Calculated properties

PBE run on tetragonal CrNbO4 (chromium niobate) (I41md), (110) surface plane, 7.0 Å film finished: electron affinity = 5.29 eV
r2SCAN+rVV10 run on rhombohedral NiClI (R3m), nanosheet, 2 layers (remark: doubtful) finished: electron affinity = 4.47 eV
HSE06@PBE run on wurtzite magnesium telluride, (10-10) surface plane, 12.0 Å film finished: electron affinity = 3.12 eV
PBE run on rhombohedral GaAl4As4Sb (R3m), (11-20) surface plane, 4.1 Å film finished: electron affinity = 3.69 eV
HSE06 run on monoclinic ZrSnS4 (P2/m), nanosheet, 2 layers finished: electron affinity = 6.12 eV
TPSS run on zinc-blende InSb (F-43m), (110) surface, 9.4 Å film finished: electron affinity = 3.76 eV [experiment: electron affinity = 4.59 eV (single crystal, (110) face, photoelectric threshold minus gap)]
rVV10 run on WMoO6 (Pm), sheet, 2 layers (remark: doubtful) finished: electron affinity = 8.07 eV
HSE06@PBE run on β-germanium nitride, (0001) surface plane, 6.2 Å film finished: electron affinity = 4.92 eV
LDA run on trigonal Pb3SeTe2 (P-3m1), (10-10) surface plane, 7.9 Å film finished: electron affinity = 4.39 eV
r²SCAN run on rhombohedral Sc3AlN4 (R-3m), (11-20) surface plane, 6.2 Å film finished: electron affinity = 2.29 eV
HSE06@PBE run on rhombohedral Ga2TeSe (R3m), nanosheet, 4 layers (remark: doubtful) finished: electron affinity = 4.74 eV
PBEsol run on Ge2IBr3, nanosheet finished: electron affinity = 4.09 eV
LDA run on ScAlSe3 (P3m1), sheet, 1 layer (remark: doubtful) finished: electron affinity = 3.40 eV
HSE06@PBE run on β-silicon nitride, (0001) surface plane, 7.3 Å film finished: electron affinity = 3.48 eV [experiment: Si3N4 (amorphous): electron affinity = 2 eV]
HSEsol run on periclase (magnesium oxide), (110) surface plane, 18.0 Å film finished: electron affinity = 2.31 eV [experiment: MgO (rocksalt, Fm-3m): electron affinity = 0.85 eV (300 K)]
HSE06@PBE run on 2H-gallium phosphide, (10-10) surface plane, 6.6 Å film finished: electron affinity = 3.55 eV [experiment: GaP (cubic, F-43m): electron affinity = 4 eV]